{"compound": "monoclinic ZrO2", "space_group": "P21/c", "system": "Ca on Zr's site next to Ta on Zr's site, charge 0, spin 1/2, about C1 symmetry, nucleus: Zr with 7 O at 2.04 to 2.27 Å, 2.13 Å from the atom with the most spin", "method": "DD-PBE0 on HSE06 geometries", "remark": "this charge is never the stable one", "CQ(⁹¹Zr) [MHz]": -12.1, "net unpaired spin inside the atomic Voronoi polyhedron [electrons]": -0.015}